First-principles data

Sr2PdZn5 (#63)
functional: DFT-r2SCAN
enthalpy of formation: -0.33 eV atom⁻¹

V12MoAl3 (#47)
functional: DFT-r2SCAN
enthalpy of formation: -0.14 eV atom⁻¹

BaGdAgTe2Se (#63)
functional: r2SCAN+rVV10
enthalpy of formation: -1.60 eV atom⁻¹

LaYIrGe2 (C2/m)
functional: DFT-r2SCAN
enthalpy of formation: -0.97 eV atom⁻¹

CuAuZn2 (Pmmn)
functional: DFT-r2SCAN
enthalpy of formation: -0.17 eV atom⁻¹

FrTlF2 (C2/m)
functional: DFT-r2SCAN
enthalpy of formation: -2.32 eV atom⁻¹

Sr2ScInSe5 (#36)
functional: r2SCAN+rVV10
enthalpy of formation: -1.81 eV atom⁻¹

RhNpRuO6 (#163)
functional: DFT-r2SCAN
enthalpy of formation: -1.89 eV atom⁻¹